Calculations on CoCuGa₂ [I4̄m2] with SCAN (remark: doubtful: it includes the strain energy of another functional's geometry) yield a formation energy of -0.1 eV per atom.
With DFT-PBEsol, we obtain for Nb₆As₅P [P6̄2m] a formation energy of -0.8 eV per atom.